DFT results

## bare β-Ga2O3 (010) surface, surface Ga atom (bonded to 4 O; 0.7 Å below the adsorbate-free surface's top heavy atom) beside reacted H2 (split into H (on Ga) and H (on O)), coverage 0.73 per nm²
r²SCAN ΔSCF on r²SCAN+rVV10 geometries results
remark: its lab check passed, but had no case like this; the surface is metastable, as it has a lower form; other products may be lower
core-level Ga 2p3/2 binding-energy shift (relative to the substrate's own line): 0.94 eV
initial-state part of the Ga 2p3/2 shift (relative to the substrate's own line): 0.94 eV
final-state (screening) part of the Ga 2p3/2 shift (relative to the substrate's own line): 0.00 eV

## bare (110) face of GaAs, surface Ga atom (bonded to 2 As, and to O of the adsorbate; 0.5 Å below the adsorbate-free surface's top heavy atom) beside reacted H2O2 (split into H2O (on Ga) and O (on As and Ga)), coverage 0.74 per nm²
HSE06 ΔSCF on r²SCAN+rVV10 geometries results
remark: its lab check passed, but had no case like this; other products may be lower
core-level Ga 2p3/2 binding-energy shift (relative to the substrate's own line): 0.52 eV

## bare GaN(10-10), surface Ga atom (bonded to 3 N, and to O of the adsorbate; level with the adsorbate-free surface's top heavy atom) beside intact adsorbed HCOOH, coverage 1.01 per nm²
PBEsol ΔSCF on r²SCAN+rVV10 geometries results
remark: its lab check passed, but had no case like this; at best metastable, as a reacted form is lower
core-level Ga 2p3/2 binding-energy shift (relative to the substrate's own line): 0.34 eV